[r2SCAN meta-GGA] anatase HfO2 (space group I41/amd), (001) surface, 10.6 Å film: electron affinity χ = 2.10 eV; vs experimental value: HfO2 (phase not stated): electron affinity = 2.7 eV
[HSE06@PBE] alpha-SnS, (0 1 0) facet, thickness t = 6.0 Å: electron affinity χ = 4.20 eV; vs experimental value: SnS (Pnma): electron affinity = 3.65 eV (single crystal, 300 K, XPS and IPES)
[PW91] rock-salt PbSe (space group Fm3̄m, no. 225), (0 0 1) facet, thickness t = 9.2 Å: electron affinity χ = 3.72 eV; vs experimental value: PbSe (Fm-3m): electron affinity = 4.2 eV
[DFT-LDA] CuPt-ordered In₂SbAs, (112̄0) facet, thickness t = 4.4 Å: electron affinity χ = 3.95 eV
[DFT (PBE)] Cd₃HgZnTe₅ (space group Cm, no. 8), (0 1 0) facet, thickness t = 6.8 Å: electron affinity χ = 3.63 eV
[DFT (PBEsol)] Ag₅Cl₃Br₂ (space group Immm, no. 71), (1 0 0) facet, thickness t = 5.9 Å: electron affinity χ = 4.85 eV
[PBE0@PBE] Hf₂ZrSe₆ (space group C2/m, no. 12), 2D sheet, layer count 2: electron affinity χ = 4.40 eV
[HSE06@PBE] Cd₃SSe₂ (space group I4̄m2, no. 119), (1 0 0) facet, thickness t = 8.6 Å: electron affinity χ = 4.14 eV
[DFT-LDA] BiSbS₃ (space group P2₁/m, no. 11), 2D sheet, 1L: electron affinity χ = 5.26 eV
[SCAN] NaYF₄ (space group R3̄m, no. 166), (112̄0) facet, thickness t = 7.9 Å: electron affinity χ = 1.19 eV
[DFT (PBE)] InAs, (110) slab, thickness ≈ 11 Å, P substituted for the outermost As: electron affinity χ = 4.33 eV
[r2SCAN meta-GGA] Ga₄AlAs₅ (space group Imm2, no. 44), (1 0 0) facet, thickness t = 6.0 Å: electron affinity χ = 4.79 eV